First-principles data

amorphous Al₂O₃ covered by Nb₃Pt was studied in r²SCAN (remark: a learned potential made the glass; this method failed a lab check: effective work function on HfO₂), where its effective work function equals 3.985 eV.

Within r²SCAN+rVV10, rhombohedral Sb₂Te₂Se (0001) with a 3C-Ag (111) overlayer (remark: this method failed a lab check: work of separation) is found to have an ideal work of separation (W_sep) of 0.76 J m-2.

Within a dielectric-dependent hybrid + spin-orbit coupling, the β-Al₀.₇₅In₀.₅Ga₀.₇₅O₃/β-Ga₁.₅Al₀.₅O₃ heterojunction on β-Ga₂O₃(001) is found to have a CBO (second layer − the first layer) of 0.311 eV, a theoretical Eg(first layer) of 4.990 eV and a theoretical Eg(second layer) of 5.391 eV.

Within HSE, the interface of CoSi2(001) on Si(001), with half a plane of Co (remark: an idealized interface; the same calculation in r2SCAN failed its lab check) is found to have a Schottky barrier height for electrons of 0.81 eV and a ΦBp of 0.35 eV.

cubic ThO₂ (111) with an orthorhombic BaCO₃ (100) overlayer was studied in r²SCAN+rVV10, where its ideal work of separation (W_sep) equals 0.65 J m-2, its shortest interatomic distance across the interface equals 2.41 Å and its interfacial dipole shift equals -0.46 eV.

Within r²SCAN+rVV10, C2/m Sr2Ru3O10(100) on Pm-3m LaCd(110) is found to have an ideal work of separation (W_sep) of 3.71 J m-2, a shortest interatomic distance across the interface of 2.10 Å and a Φ(film) − Φ(substrate) of 0.84 eV.

Within r²SCAN, Pt in contact with AlAs (001) is found to have an interfacial energy γ of -1.58 J m-2.

Pm-3m ErMg(100) on P-4m2 AlInAs2(001) [zincblende (100)] was studied in r²SCAN+rVV10, where its shortest interatomic distance across the interface equals 2.67 Å and its interfacial dipole shift equals -1.01 eV.